Calculated properties

HSE06 on r2SCAN+rVV10 geometries predicts that a 5-layer stack of H-MoTe2 in AbA BcB CaC BcB CaC stacking (sites lettered from the bottom, anions in capitals) (remark: not checked against measurements) has a conduction-band minimum (CBM) located 0.60 of the way from Γ to K, measured from the upper-surface vacuum level of -3.839 eV, a proportion of the conduction-band-edge state localised in layer 1 from the bottom of 18 %, a proportion of the conduction-band-edge state localised in layer 2 from the bottom of 30 %, a proportion of the conduction-band-edge state localised in layer 3 from the bottom of 25 %, a proportion of the conduction-band-edge state localised in layer 4 from the bottom of 21 % and a proportion of the conduction-band-edge state localised in layer 5 from the bottom of 6 %.
r2SCAN+rVV10 predicts that a 5-layer stack of InSe in AbbA BccB CaaC BccB AbbA stacking (sites lettered from the bottom, anions in capitals) (remark: not checked against measurements) has a conduction band minimum at Γ relative to the top vacuum level of -4.581 eV, a proportion of the conduction-band-edge state localised in layer 1 from the bottom of 13 %, a proportion of the conduction-band-edge state localised in layer 2 from the bottom of 23 %, a proportion of the conduction-band-edge state localised in layer 3 from the bottom of 28 %, a proportion of the conduction-band-edge state localised in layer 4 from the bottom of 23 % and a proportion of the conduction-band-edge state localised in layer 5 from the bottom of 13 %.
HSE06 on r2SCAN+rVV10 geometries gives a parallel bilayer of MgCl2 in AbC BcA stacking (sites lettered from the bottom, anions in capitals) (remark: not checked against measurements; the conduction edge is a shallow state that may depend on the vacuum's width) a conduction band minimum at Γ relative to the top vacuum level of -1.790 eV, a proportion of the conduction-band-edge state localised in layer 1 from the bottom of 50 % and a proportion of the conduction-band-edge state localised in layer 2 from the bottom of 50 %.